{"compound": "Li2 O4 Rb2 Th1", "space_group": "C2/m", "method": "rMS-RPBEl", "cell volume per atom [Å^3/atom]": 17.0}
{"compound": "F6 Mg1 Sn1", "space_group": "Fm-3m", "method": "PET-MAD-S 1.6+D3(BJ) (machine-learned potential)", "cell volume per atom [Å^3/atom]": 15.2}
{"compound": "ordered Pt5In0.5Ga0.5", "space_group": "C2/m", "method": "PET-OMat-S (machine-learned potential)", "cell volume per atom [Å^3/atom]": 15.8}
{"compound": "As4 B4 In1 N1", "space_group": "R3m", "system": "biaxially strained by -2.4% in the (10-10) plane", "method": "PBE0", "cell volume per atom [Å^3/atom]": 13.5}